First-principles data

harmonic transition-state theory on r2SCAN+rVV10//rev-vdW-DF2 run on the reaction MoNI3* + H* → MoNI2* + HI* on Mo/N-terminated β-Mo2N(001) (remark: the same calculation in rev-vdW-DF2 missed its lab check on barriers; the program warned about an electronic state; the barrier may be far too high, as the path may not begin at the reactant's lowest pose; no saddle, and the path may rise further) finished: 200 °C forward rate constant per site at unit coverages, log10(k/s⁻¹) = -21.4, 300 °C forward rate constant per site at unit coverages, log10(k/s⁻¹) = -15.6, 400 °C forward rate constant per site at unit coverages, log10(k/s⁻¹) = -11.6, log10 of the reverse rate constant in s⁻¹ at 300 °C, per site at unit coverages = 1.7
ωB97M-V//ωB97X-D3(BJ) run on gaseous FeI2(CO)3, name: tricarbonyldiiodoiron (remark: not checked against measurements; the double hybrid and the other functionals disagree; spin-contaminated; probably a little low, as the bonds to iodine come out too short) finished: VDE (anion) = 3.64 eV
r2SCAN meta-GGA run on monoclinic gallia, H_i–Mg_Ga complex, charge 0, at a 6-fold site of Ga, C1 symmetry, local vibrational mode: the 2nd highest of 2, a bend or wag of H across its bond to O finished: mode kinetic energy fraction on the defect H = 0.95, normalized kinetic energy distribution (KED) weight in the mode for a neighboring O atom 0.98 Å away from the defect's H = 0.04
HSE06 on r2SCAN geometries run on amorphous In-Zn-O with In:Zn = 2:1, O atom (bonded to 4 In at 2.04 to 2.42 Å), defect-free, quenched sample 2 (remark: such values missed their lab check; a learned potential made the glass) finished: ¹⁷O C_Q = -2.17 MHz
RPBE run on cubic strontium titanium oxide (SrTiO3) (Pm-3m), cubic perovskite structure, in tension along [110], other stresses relaxed (remark: in r2SCAN the structure is unstable, or nearly so, even before it's strained) finished: tensile Cauchy stress σ at a strain of 45% = 45.8 GPa, tensile Cauchy stress σ at a strain of 47.5% = 45.1 GPa, tensile Cauchy stress σ at a strain of 50% = 44.3 GPa
r2SCAN meta-GGA run on oxygen interstitial defect in amorphous In-Ga-Zn oxide of metal composition In:Ga:Zn = 10:1:1, at a site where it rests at charge 0 as a peroxide ion, with O bonded to In at 2.24 Å, Ga at 2.26 Å, In at 2.27 Å, and O bonded to In at 2.14 Å, In at 2.29 Å, Fermi level at the conduction band minimum, against ½O2 (remark: a learned potential made the glass; not checked against measurements, and a related check on crystals missed; one site in one model) finished: defect formation energy, q = 0 = 0.67 eV, defect formation energy, q = -2 = 0.07 eV
optB88-vdW//rev-vdW-DF2 run on H2O adsorbed on Ru(10-15) with an O precoverage of 13.3 nm⁻², 1.35 nm² cell (remark: the same calculation in rev-vdW-DF2 missed its lab check on clean surfaces; the layer rearranges into a higher form than its reference, and a lower one may exist; the search may have missed a lower arrangement of the layer) finished: chemisorption or physisorption energy (negative if bound) = -0.60 eV, adsorption energy penalty vs. the clean surface (positive = weaker binding) = 0.23 eV
LAK with a full core hole on r2SCAN geometries run on InGaZnO4 (amorphous, low density, 5.24 g/cm³), O atom (neighbours Ga at 1.84 Å (which has 4 O), Ga at 1.85 Å (4 O), In at 2.16 Å (5 O); 2.94 Å from the defect) at an O vacancy (charge 0; the missing O was bonded to 2 Ga and 1 Zn; nearest metals Zn at 1.4 Å, Ga at 1.7 Å, Ga at 2.8 Å, Ga at 3.6 Å and In at 3.7 Å), 1 eV broadening, energy scale calibrated to ZnO's measured peak (remark: such values missed their lab check; a learned potential made the glass) finished: O K-edge absorption onset at a cross section of 0.25 Mb = 532.21 eV, center of gravity of the O K-edge absorption from 528 to 548 eV = 538.57 eV, 1st peak energy in O K-XANES (of 2 peaks) = 533.7 eV, energy of the 2nd of 2 maxima in the oxygen K-edge X-ray absorption spectrum = 535.4 eV
rev-vdW-DF2 run on CH3NCH2 adsorbed at the Al-terminated γ-TiAl(110) surface finished: maximum C-N bond length within the adsorbate = 1.47 angstrom
r2SCAN+rVV10 run on MgO in the rock-salt structure with Be occupying 1 of the 16 Mg sites in the cell, (001) film at 0% biaxial strain, space group R3m (remark: not checked against measurements) finished: average Mg–ligand bond length = 2.087 angstrom, minimum bond length around Mg = 2.029 angstrom, CN_eff(Mg) = 5.9, largest magnesium shift from the ideal position = 0.09 angstrom, average Be–ligand bond length = 1.671 angstrom, minimum bond length around Be = 1.671 angstrom
r2SCAN meta-GGA run on ZrO2 in the antipolar Pbca structure, dual-substituted on the cation sublattice with 3.12% Gd and 3.12% Ta, stress-free, one quasi-random Zr30GdTaO64 cell (remark: not checked against measurements; 4f levels left out) finished: computed VBM–CBM gap (counting any defect levels) = 4.14 eV
rev-vdW-DF2 run on C2H4/CoAl(110) with mixed Al/Co termination finished: minimum bond length from adsorbed-species carbon to surface cobalt = 2.01 angstrom, minimum bond length from adsorbed-species carbon to surface aluminum = 2.30 angstrom, minimum bond length from adsorbed-species hydrogen to surface cobalt = 1.76 angstrom, maximum C-H bond length within the adsorbate = 1.17 angstrom, C–C bond distance in the adsorbate = 1.46 angstrom
r2SCAN on r2SCAN+rVV10 geometries run on clean α-Al2O3(0001), surface Al atom (bonded to 3 O, and to N of the adsorbate; 0.4 Å above the adsorbate-free surface's top heavy atom) beside intact adsorbed SiMe3(NHSiMe3), coverage 0.73 per nm² finished: ground-state Bader charge of Al = 2.47 e, QTAIM charge of Al in the presence of the core hole, including the hole's charge = 2.91 e
HSE06 + Boltzmann transport with a constant mean free path run on orthorhombic GaNiLu (Pnma), r2SCAN structure, axes b < a < c (remark: the same calculation in r2SCAN missed its lab check; so anisotropic that a polycrystal's value can lie far from the mean) finished: initial slope dρ_H/dB of the ordinary Hall resistivity for B ∥ a at 295 K (negative if electron-like) = -1.69 ×10⁻¹⁰ m³/C, ordinary RH at 295 K (H ∥ b, low-field limit, negative if electron-like) = -4.25 ×10⁻¹⁰ m³/C, initial slope dρ_H/dB of the ordinary Hall resistivity at 295 K for B ∥ c (negative if electron-like) = -0.843 ×10⁻¹⁰ m³/C, direction-averaged ordinary low-field Hall coefficient RH at 295 K (negative for electrons) = -2.26 ×10⁻¹⁰ m³/C
r2SCAN+rVV10 on r2SCAN geometries run on interstitial K solute atom in hydrogen-containing amorphous silicon nitride (SiN:H, 20% H), charge +1, mean over cells (remark: not checked against measurements; the glass is a bond-switching model; the guest binds to a flaw of the glass in some cells) finished: migration barrier over 10 Å from the lowest-energy site = 2.03 eV
HSE06-D3//r2SCAN+rVV10 run on dicobalt hexacarbonyl tert-butylacetylene adsorbed on β-Si3N4(0001) with 6.0 OH and 6.0 NH per nm², coverage 0.67 per nm², intact (remark: not checked against measurements; the surface is metastable, as it has a lower form) finished: E_slab+ads − E_slab − E_ads,free = -0.88 eV